Simulation summary

rock-salt InSb [No. 225] by GGA-PBEsol → density of states within about 0.4 eV of the Fermi energy 0.578 states/eV per atom
Ag9ZnIn2 [No. 123], Au substituting for In, 1/4 substitution by OFR2 → density of states within about 0.4 eV of the Fermi energy 0.290 states/eV per atom